| Compound | Space group | Method | Remark | BaAgCuSe$_{2}$–BaAgCuS$_{2}$ mixing energy (Cmme endmembers as reference) [meV per atom] |
|---|---|---|---|---|
| BaAgCuSeS | C2/m | HSE | doubtful: the cell and its end members may not have kept one structure | 7.353 |
| Ba$_{2}$Ag$_{2}$Cu$_{2}$SeS$_{3}$ | Cm | HSE | doubtful: the cell and its end members may not have kept one structure | 2.648 |